Simulation summary

HSE06 on r²SCAN geometries predicts that a Zn atom (neighbours O at 1.91, 1.93, 2.07 and 2.08 Å; nearest metal Ga at 2.81 Å; 3.98 Å from the defect) at interstitial H (charge 0; as H on metal; nearest metals Zn at 1.7 Å, In at 2.4 Å, Zn at 2.7 Å, Zn at 3.0 Å and Zn at 3.8 Å) in amorphous InGaZnO4 of low density (5.53 g/cm³) (remark: a learned potential made the glass; the structure isn't a minimum in HSE06; this form is never the stable one in HSE06) has a s-projected atomic spin population (PAW sphere) of 0.002 electrons, a p spin population ρp inside the atom's PAW sphere of 0.003 electrons and a d-orbital spin population in the atom's PAW sphere of 0.003 electrons.